compound	symmetry	functional	result
Ca3MgAu4	P4/mmm	r2SCAN	average Ca Bader charge 1.39 e; average Mg Bader charge 1.58 e; average Au Bader charge -1.44 e
Ca5PdZn4	P4/mmm, No. 123	r2SCAN	average Ca Bader charge 1.30 e; average Pd Bader charge -1.47 e; average Zn Bader charge -1.25 e
spinel MgRh2O4	-	r2SCAN	average Mg Bader charge 1.75 e; average Rh Bader charge 1.36 e; average O Bader charge -1.12 e
In7Sn	Fm-3m, No. 225	r2SCAN	average In Bader charge 0.02 e; average Sn Bader charge -0.16 e
Tl2NpO4	I4/mmm, No. 139	r²SCAN+U	average Tl Bader charge 0.78 e; average Np Bader charge 2.81 e; average O Bader charge -1.09 e
CeAgTeS	R-3m	r²SCAN+rVV10	average Ag Bader charge 0.19 e; average Ce Bader charge 1.82 e; average Te Bader charge -0.78 e; average S Bader charge -1.23 e
Pt2O3F2	P-1, No. 2	r2SCAN	average Pt Bader charge 1.76 e; average O Bader charge -0.79 e; average F Bader charge -0.57 e
LaNi3PtB	P6/mmm, No. 191	r2SCAN	average La Bader charge 1.49 e; average Ni Bader charge -0.10 e; average Pt Bader charge -0.84 e; average B Bader charge -0.34 e
ZrFe3Ge2	P6_3/mmc, No. 194	r2SCAN	average Zr Bader charge 1.54 e; average Fe Bader charge 0.05 e; average Ge Bader charge -0.85 e
AgAl2Te3I	Cm	r²SCAN+rVV10	average Ag Bader charge 0.19 e; average Al Bader charge 2.01 e; average Te Bader charge -1.19 e; average I Bader charge -0.65 e
Cs2Cu3CoF12	P1, No. 1	r²SCAN+U	average Cs Bader charge 0.95 e; average Cu Bader charge 1.58 e; average Co Bader charge 2.00 e; average F Bader charge -0.72 e
InSbTe2	P2_1/m, No. 11	r²SCAN+rVV10	average In Bader charge 0.56 e; average Sb Bader charge 0.45 e; average Te Bader charge -0.51 e
TaFeRhZn	F-43m	r2SCAN	average Ta Bader charge 1.20 e; average Fe Bader charge -0.19 e; average Rh Bader charge -1.15 e; average Zn Bader charge 0.13 e
InAlWO6	P-31c, No. 163	r2SCAN	average In Bader charge 2.08 e; average Al Bader charge 2.60 e; average W Bader charge 3.17 e; average O Bader charge -1.31 e
MgAg2ZnGa2	P2_1/m, No. 11	r2SCAN	average Mg Bader charge 1.55 e; average Ag Bader charge -0.68 e; average Zn Bader charge -0.10 e; average Ga Bader charge -0.05 e
CuAg6Au12	R-3, No. 148	r2SCAN	average Cu Bader charge 0.31 e; average Ag Bader charge 0.18 e; average Au Bader charge -0.12 e
K4Na2AsP	P-6m2	r²SCAN+rVV10	average K Bader charge 0.70 e; average Na Bader charge 0.75 e; average As Bader charge -2.14 e; average P Bader charge -2.15 e
Mg8Ga2Si	C2/m	r2SCAN	average Mg Bader charge 1.35 e; average Ga Bader charge -3.69 e; average Si Bader charge -3.43 e
Rb6OSI2	Fm-3m	r²SCAN+rVV10	average Rb Bader charge 0.79 e; average O Bader charge -1.52 e; average S Bader charge -1.53 e; average I Bader charge -0.85 e
K2ScPaTe4	P2/m	r²SCAN+rVV10	average K Bader charge 0.78 e; average Sc Bader charge 1.67 e; average Pa Bader charge 1.78 e; average Te Bader charge -1.25 e
KNa2BiCl6	R3, No. 146	r²SCAN+rVV10	average K Bader charge 0.87 e; average Na Bader charge 0.88 e; average Bi Bader charge 1.77 e; average Cl Bader charge -0.73 e
Ba2Zn5Sn	Cmcm, No. 63	r2SCAN	average Ba Bader charge 1.18 e; average Zn Bader charge -0.28 e; average Sn Bader charge -0.99 e
Fr2RbAmCl6	Fm-3m, No. 225	r²SCAN+rVV10	average Fr Bader charge 0.91 e; average Rb Bader charge 0.84 e; average Am Bader charge 2.00 e; average Cl Bader charge -0.78 e
K2Sr2TeO6	C2/m, No. 12	r2SCAN	average K Bader charge 0.85 e; average Sr Bader charge 1.59 e; average Te Bader charge 3.32 e; average O Bader charge -1.37 e